Calculated properties

According to PBEsol (partly with r2SCAN force constants) + T-matrix and Boltzmann transport, the Si_i defect in cubic diamond (C) (charge -1, 1 unpaired electron, no free-carrier scattering, 1e20 defects/cm³, 300 K, relaxation-time approximation) (remark: the same calculation in r2SCAN missed its lab check on dopants that give free carriers; leaves out scattering by the defect's spin or reorientation; from a small supercell, whose images affect the defect strongly) has a phonon frequency (below which 50% of the heat is carried) of 5.8 THz and a phonon mean free path (below which 50% of the heat is carried) of 570 nm.